Computed values

| crystal | symmetry | case | functional | remark | result |
|---|---|---|---|---|---|
| surface dissociation step CN(ad) → C(ad) + N(ad) on RuAl(110), Al/Ru termination | - | - | RPBE//rev-vdW-DF2 | the surface itself rearranges | activation barrier from the adsorbed reactant 1.77 eV |
| ZnO:Ca (8.33 cat%), layered hexagonal structure with the layers fixed flat | - | film constrained in plane to the (0001) net of the wurtzite phase, equibiaxial strain -1%, alloy modeled by one Zn₄₄Ca₄O₄₈ SQS | r2SCAN+rVV10 | not checked against measurements | energy relative to the wurtzite film 262.8 meV per formula unit |
| aqueous cleavage of the Ge-Ge bond of Ge(OH)2-Ge on an edge of a ten-atom cage cut from germanium and capped with H, as on a (100) face (a cluster model of germanium) by HF2⁻ | - | 3 additional explicit water molecules, 1 M etchant, associative mechanism | ωB97M-V/C-PCM//B3LYP-D4 | this method missed its lab check | Gibbs energy of the reactant complex relative to the separated reactants (25 °C) 17.2 kJ/mol; Gibbs energy of the first transition state relative to the separated reactants (Ge-F forms and H transfer, 25 °C) 57.2 kJ/mol; Gibbs energy of the first intermediate relative to the separated reactants (adduct, 25 °C) 24.5 kJ/mol; Gibbs energy of the second transition state relative to the separated reactants (Ge-Ge breaks and H transfer, 25 °C) 85.6 kJ/mol; Gibbs energy of the second intermediate relative to the separated reactants (with the bond broken and a new group on the center, 25 °C) 82.3 kJ/mol; Gibbs energy of the third transition state relative to the separated reactants (2 H transfers, 25 °C) 112.4 kJ/mol |
| surface reaction CH₃NH_ads → CH₂NH_ads + H_ads on single-crystal Pt(111) | - | - | rev-vdW-DF2 | not checked against measurements | reaction energy (each species adsorbed separately) -0.23 eV |
| the aqueous cleavage of the Zr-O bond of Zr(OH)3-OZr(OH)3 (a cluster model of ZrO2) by H3PO4 | - | 6 further explicit waters, etchant at 1 mol/L, a path on which the metal first binds the new group | LC-ωPBE-D3(BJ)/SMD//B3LYP-D4 | this method missed its lab check; includes the metal's uptake of water; the metal may hold too few waters; forms with a further bridge, which can be much lower, were left out | Gibbs energy of the reactant complex relative to the separated reactants (25 °C) -125.4 kJ/mol; Gibbs energy of the first transition state relative to the separated reactants (Zr-O forms, 25 °C) -80.2 kJ/mol; Gibbs energy of the intermediate relative to the separated reactants (with the bond whole and a new group other than water on the metal, 25 °C) -133.1 kJ/mol; Gibbs energy of the second transition state relative to the separated reactants (Zr-O breaks, 25 °C) -82.9 kJ/mol; Gibbs energy of the product complex relative to the separated reactants (25 °C) -130.3 kJ/mol |
| transition state of the gas-phase abstraction Rh(acac)(cod) + CH3 → Rh(CH3C(O)CHC(CH2)O)(cod) + CH4 | - | doublet path; acac: acetylacetonate, cod: 1,5-cyclooctadiene | ωB97X-D3(BJ) | - | C-H distance (breaking bond) 1.29 Å; C-H Mayer bond order (breaking bond) 0.57; C-H distance (forming bond) 1.40 Å; C-H Mayer bond order (forming bond) 0.49 |
| amorphous indium gallium zinc oxide with an atomic ratio of In:Ga:Zn = 10:1:1 | - | In atom (bonded to 5 O; 3.69 Å from the defect) at interstitial H (charge -1; as H on metal; nearest metals Zn at 1.9 Å, Ga at 2.0 Å, In at 2.1 Å, In at 3.1 Å and In at 3.1 Å) | r²SCAN | such values missed their lab check, which had only other elements; a learned potential made the glass; usually not the lowest form at this charge | quadrupole coupling C_Q of ¹¹⁵In 148 MHz; field-gradient asymmetry η 0.76 |
| saddle point for Cl migration into the Al/Rh-terminated (110) surface of RhAl | - | 1.3 chlorine atoms per square nanometre, between its most stable site on the surface and its most stable site 2.15 to 4.3 Å down | rev-vdW-DF2 | the saddle leads to a state with a displaced host atom | vibrational frequency of Cl in the fixed host (lower of two modes across the path) 224 cm⁻¹; vibrational frequency of Cl in the fixed host (higher of two modes across the path) 343 cm⁻¹ |
| zinc-blende CdTe | F-43m | In on Cd's site next to P on Te's site, charge 0, atom: Cd with 1 P at 2.55 Å and 3 Te at 2.88 to 2.89 Å, 2.6 Å from the defect | PBEsol ΔSCF on r2SCAN geometries | such values missed their lab check, which had only other elements | core-level Cd 3d binding-energy shift (relative to the perfect crystal) -0.17 eV |
| (CH3)2NNH2 adsorbed on Mo(110) precovered with 2.3 acac per nm² | - | 1.75 nm² cell, acac: acetylacetonate | rev-vdW-DF2 | this method missed its lab check on clean surfaces; the layer has a lower arrangement that the search missed; the clean surface's cell may differ in width | change in adsorption energy from the clean surface (positive if weaker) 0.58 eV |
| interstitial O defect in the near-interface region of an amorphous SiO₂/monolayer MoS₂ stack | - | located 7.8 Å inside the amorphous SiO₂ layer from interface 2, coordinated by 1 O + 1 Si at charge 0 and by 2 Si at charge -2 | HSE06+D3(BJ) | one site in one model; shallow levels aren't counted | stable charge with the Fermi level at the VBM of monolayer MoS2 0.00 e; stable charge with the Fermi level at the CBM of monolayer MoS2 -2 e |
| Al(C₂H₅)₃ adsorbed on Al-terminated γ-TiAl(110) precovered with 6.6 I per nm² | - | supercell area of 1.37 nm² | rev-vdW-DF2 | the surface itself rearranges; may include a further rebuilding of the surface | longest Al-C bond length within the adsorbate 1.99 Å; longest C-C bond length within the adsorbate 1.54 Å |
| gas-phase reaction GaH₂(hmds) + e⁻ → GaH₂ + hmds⁻ | - | hmds: bis(trimethylsilyl)amido | B2GP-PLYP-D3(BJ)//ωB97X-D3(BJ) | not checked against measurements | thermochemical threshold energy at 0 K 1.66 eV |
| hafnia | Pca2₁ | Y_Hf–V_O center, charge +2, spin 1/2, on the O site with 3 Hf at a mean 2.10 Å, about C1 symmetry, nucleus: Hf with 7 O at 2.08 to 2.23 Å, 2.11 Å from the atom with the most spin | DD-PBE0 on HSE06 geometries | the electron may be partly the host's own; the isotropic part lacks core polarization | isotropic ¹⁷⁷Hf hyperfine coupling a -15.6 MHz; axial ¹⁷⁷Hf hyperfine coupling b (A∥ = a + 2b) -0.42 MHz |
| ClF₃ adsorption on GaN(0001) covered by OH on 0.75 and H₂O on 0.25 of the top Ga atoms | - | coverage 0.95 per nm², reacted: split into OFCl (with O from the surface, unbound) and 2 × F (on Ga), 2 Cl-F bonds opened | HSE06-D3//r2SCAN+rVV10 | not checked against measurements; the slab has an unscreened polarization field; the surface is metastable, as it has a lower form; other products may be lower | reactive adsorption energy from the gas (negative if exothermic) -2.42 eV |
| PH₃ on Al/Cu-terminated θ-CuAl₂(101) | - | - | detailed balance with unit sticking on rev-vdW-DF2 | this method missed its lab check on binding energies | log10 of the desorption rate constant in s⁻¹ (200 °C) 9.9; log10 of the desorption rate constant in s⁻¹ (300 °C) 10.9; log10 of the desorption rate constant in s⁻¹ (400 °C) 11.5 |
| wurtzite Al₀.₈₆B₀.₁₄N(0001) sandwiched between short-circuited Ti(0001) electrodes | - | 8 cation layers thick, ordered alloy with zigzag minority-cation chains, hcp Ti strained to match the film, single domain | spin-polarized r2SCAN+rVV10 on geometries relaxed without spin | the same calculation in HSE06 missed its lab check; an electrode reconstructed; an interface reacted | electron barrier (interface that the polarization points away from) 1.60 eV; electron barrier (interface that the polarization points toward) 1.60 eV; hole barrier (interface that the polarization points away from) 3.13 eV; hole barrier (interface that the polarization points toward) 3.13 eV |
| GaSb:Ge (F-43m, [Ge] = 1.1×10²¹ cm⁻³, 6.25% of the Ga sublattice) | - | neutral dopants in a periodic supercell, lattice constants fixed at the undoped r2SCAN+rVV10 values, without SOC | r²SCAN | not checked against measurements; the sampled k-points may miss some valleys | Fermi level above the conduction band edge (undoped host with as many electrons in jellium) 0.645 eV |
| SiMe3F adsorbed on bare monoclinic ZrO2(-111) | - | adsorbed as the whole molecule, 0.75 per square nanometre | ωB97M-V//r2SCAN+rVV10 | not checked against measurements; at best metastable, as a reacted form is lower in r2SCAN+rVV10 | adsorption energy (negative if bound) -1.12 eV |
| ZnTe | F-43m | interstitial H, charge -1 | HSE | - | distance from H to Te (the 6th nearest Te) 3.17 Å |
| amorphous GaZnO_x (Ga/Zn = 2/1) | - | hydroxyl's H at an O vacancy holding two H (charge +2) | r²SCAN | such values missed their lab check, which had only other elements; a learned potential made the glass; some sites include a lasting rearrangement of the glass | size of the quadrupole coupling C_Q of ²H (mean over 8 sites) 0.251 MHz; size of the quadrupole coupling C_Q of ²H (lowest of 8 sites) 0.179 MHz; size of the quadrupole coupling C_Q of ²H (highest of 8 sites) 0.288 MHz; scatter (1σ) of the size of the quadrupole coupling C_Q of ²H (over 8 sites) 0.040 MHz |
| amorphous InGaO_x (In/Ga = 1/2) | - | Ga atom (bonded to 5 O; 2.69 Å from the defect) at an O vacancy (charge +2; the missing O was bonded to 2 Ga; nearest metals Ga at 2.2 Å, Ga at 2.7 Å, Ga at 2.9 Å, In at 3.4 Å and In at 3.5 Å) | r²SCAN | not checked against measurements; a learned potential made the glass; without the cell's charged background, about 0.2 eV higher per unit of positive charge; with the core hole its sign may differ | initial-state Ga 1s binding-energy shift (relative to its element's mean in the defect-free film) 0.07 eV; initial-state Ga 1s binding-energy shift (relative to the same atom without the defect) 0.16 eV |
| bare Cu(111) | - | Si atom (bonded to 3 O and C) of intact adsorbed SiMe(OMe)3, coverage 1.14 per nm² | r2SCAN ΔSCF on r2SCAN+rVV10 geometries | not checked against measurements; the hole is probably overscreened in this small cell | core-level Si 2p3/2 binding-energy shift (relative to Si bonded to 3 O and C in gaseous SiMe(OMe)3, after adding the adsorbate-free surface's work function) 0.27 eV; final-state (screening) part of the Si 2p3/2 shift (relative to Si bonded to 3 O and C in gaseous SiMe(OMe)3, after adding the adsorbate-free surface's work function) -1.68 eV |
| bare (001) surface of C54-TiSi₂ | - | surface Ti atom (bonded to 8 Si, and to Cl of the adsorbate; level with the adsorbate-free surface's top heavy atom; one of 3 alike) beside reacted SiMeCl3 (split into CH3Cl2Si (on Si and Ti) and Cl (on Ti)), θ = 0.64 nm⁻² | r2SCAN+rVV10 | the thin slab distorts; the surface is metastable, as it has a lower form; other products may be lower | shortest bond length Ti-Si 2.59 Å; longest bond length Ti-Si 2.89 Å; bond length Ti-Cl (to the adsorbate) 2.61 Å |
| bare Ru(0001) surface | - | band of the rock of CH3 bonded to Ru and Si (mixed with the rock of CH3 bonded to Si; the highest in wavenumber of 3 such; one mode per cell) at the reacting site after the step SiHMe3 → SiMe3* + H*, 1.0 nm² surface cell | r2SCAN+rVV10 | such values missed their lab check in r2SCAN+rVV10; the product may have lower forms | harmonic wavenumber 825 cm-1; harmonic wavenumber with D in place of H 677 cm-1 |
| diffusion of the pair of substitutional Mo and a vacancy on Al sites along the Σ5 (210)[001] symmetric tilt grain boundary in L12 Al3Sc | - | - | GGA-PBEsol | not checked against measurements | migration barrier (along [001]) 1.12 eV; migration barrier (along [1-20]) 1.75 eV; migration barrier in the easiest direction minus the bulk's -0.84 eV; migration barrier in the easiest direction minus the bulk's, plus the segregation energy -2.12 eV |
| hafnium monocarbide | Fm3̄m | tin diffusion by exchange with a vacancy, substitutional on the Hf site, paired with V_Hf | optB86b-vdW on r2SCAN geometries | the same calculation in r2SCAN missed its lab check; a lower resting form isn't counted; a lower path may be missing | activation energy of diffusion at a fixed vacancy concentration 3.88 eV |
| hydrogen incorporated interstitially at the coincidence phase boundary between (001)-oriented TiSi₂ in the C54 structure and N-terminated, (111)-oriented TiN | - | solute coverage of one atom per 1.38 nm², surface unit cells matched 7:19, relative rotation 4.2°, -3.1% and -3.6% strain on TiN, a < b < c setting | GGA-PBEsol | the same calculation in r2SCAN missed its lab check; an idealized interface, with no sites tried inside the TiN; the fracture surfaces are metastable; the conductor would break within itself first | Rice-Wang change in the work of separation per solute atom (negative if embrittling) (solute on the TiSi2 fracture surface) -1.18 eV |
| rutile germania | - | Cr_Ge, charge -1, spin 3/2, about D2h symmetry, nucleus: Ge with 6 O at 1.86 to 1.94 Å, 3.41 Å from the atom with the most spin, mean of 4 alike | DD-PBE0 on HSE06 geometries | - | quadrupole coupling eQVzz/h of ⁷³Ge 12.1 MHz; net spin on the atom (in its Voronoi cell) 0.002 electrons |
| reaction of adsorbed Ir(CH₂CHCH₂) with adsorbed H to give adsorbed Ir and adsorbed CH₃CHCH₂ on the (100) surface of iridium | - | - | harmonic transition-state theory on r2SCAN+rVV10//rev-vdW-DF2 | the same calculation in rev-vdW-DF2 missed its lab check on barriers; the saddle is only one stage's, and another may be higher; DFT didn't follow the whole path; an earlier saddle may be higher | log10 of the forward rate constant in s⁻¹ (200 °C, per site at unit coverages) 0.3; log10 of the forward rate constant in s⁻¹ (300 °C, per site at unit coverages) 2.5; log10 of the forward rate constant in s⁻¹ (400 °C, per site at unit coverages) 4.0; log10 of the backward rate constant in s⁻¹ (300 °C, per site at unit coverages) 9.0 |
| hydroxylated rutile SnO₂(110), 4.7 OH_t and 4.7 OH_b per nm² | - | In atom (in CH4InO; bonded to O and C, and to 2 O of the surface) of the adsorbed product of the step O-InMe2* + H2O → O-InMe(OH)* + CH4 (earlier: InMe3 binds at O-H and loses Me as CH4), θ = 0.78 nm⁻² | PBEsol ΔSCF on r2SCAN+rVV10 geometries | not checked against measurements; the product may have lower forms | core-level In 3d5/2 binding-energy shift (relative to In bonded to 3 C in gaseous InMe3) 0.00 eV |
| polar Pca2₁ phase of Hf₀.₅Zr₀.₅O₂ with 6.25 cat.% Sn | - | (001) film with ε_xx = ε_yy = 0% in the film plane, one Hf₁₅Zr₁₅Sn₂O₆₄ SQS supercell, all polar units switched together via the tetragonal phase | r²SCAN | not checked against measurements | switching barrier 59.2 meV per formula unit; energy of the reversed state relative to the start, with the dopants left in place 1.5 meV per formula unit; spontaneous polarization (half the charge switched along c) 49.6 μC/cm² |